Calculations on the reaction O-Ni(iPr-amd)* + H2S → O-Ni(SH)* + HiPr-amd (co-reactant's ligand exchange; following O-H* + Ni(iPr-amd)2 → O-Ni(iPr-amd)* + HiPr-amd; the grafted Ni is bonded to one O and one OH of the surface; iPr-amd = N,N'-diisopropylacetamidinato) on hydroxylated α-cristobalite SiO<sub>2</sub>(101) with 4.9 single silanols per nm² (in-plane supercell area 1.63 nm²) with transition-state theory on ωB97M-V//r²SCAN+rVV10 (remark: r2SCAN+rVV10 missed its lab check on barriers; a lower path may exist; a spin crossing wasn't calculated; the reference surface isn't in its lowest form; the reference surface relaxed to a lower form) yield a log10 of the reaction rate per free site in s⁻¹ from the gas at 1 Torr and 100 °C of -6.2, a log10 of the reaction rate per free site in s⁻¹ from the gas at 1 Torr and 200 °C of -4.6, a log10 of the reaction rate per free site in s⁻¹ from the gas at 1 Torr and 300 °C of -3.6, a log10 of the reaction rate per free site in s⁻¹ from the gas at 1 Torr and 400 °C of -2.8, a log₁₀ of the first-order rate constant for reaction from the adsorbed state, in s⁻¹, at 100 °C of 1.3 and a log₁₀ of the first-order rate constant for reaction from the adsorbed state, in s⁻¹, at 200 °C of 3.7.